Calculated properties

Crystal & System & Theory & Remark & Result \\
\hline
Si(100)-(2×1), with one OH and one H on each dimer, and every OH on the same side of the row & reaction O-H* + O-Si(SiCl3)Cl2* → (O)2Si(SiCl3)Cl* + HCl (later ligand exchange; following O-H* + Si2Cl6 → O-Si(SiCl3)Cl2* + HCl; the grafted Si is bonded to one O of the surface; SiCl3 = trichlorosilyl), 1.18 nm² cell & ωB97M-V//r2SCAN+rVV10 with a CCSD(T) cluster correction & not checked against measurements; includes a rearrangement after desorption; may be largely strain & product desorption energy -0.18 eV \\
amorphous SiO$_{2}$ with a surface OH concentration of 4.1 × 10¹⁴ cm⁻² & etch step (*O)SiF3 + CH2F2(g) → *OCH2F + SiF4(g) (CH2F2 breaking the last Si-O back bond; once the site has reacted with 2 HF), at the Si that starts bonded to F at 1.56, F at 1.57, F at 1.57 and O at 1.60 Å, whose 1.60 Å bond breaks, 1.45 nm² cell & HSE06-D3(BJ)//r2SCAN+rVV10 & not checked against measurements; a better way to the gas may need less; one patch of a glass that a learned potential made; one site of one small amorphous model; the surface is metastable, as it has a lower form & desorption energy of the gas-phase product 0.31 eV \\
otherwise H-covered GaN(0001), with one Sc atom in the nearest like top site that isn't bonded to the site & reaction NH3(g) + CH3* → NH2* + CH4(g) (exchange with a surface group; the molecule's H atom bonds to the surface group's C atom, and the rest of the molecule stays on the surface) at a surface Ga atom, H on three top atoms in four, a neighbouring Ga bears H, 1.05 nm² cell & rev-vdW-DF2//r2SCAN+rVV10 & not checked against measurements; includes a rearrangement after desorption; the surface rearranged as it relaxed & product desorption energy -0.23 eV \\
H-covered Si(001)-2×1 with unrebonded SB steps & reaction H* + H* → H2(g) (recombinative desorption) at two neighbouring atoms of a step's edge (Si-H and Ge-H), 4.73 nm² cell & r2SCAN+rVV10 & not checked against measurements; a state with two lone dangling bonds may have a lower, spin-polarized form; includes a rearrangement after desorption; its electronic state is in doubt & product desorption energy -0.19 eV \\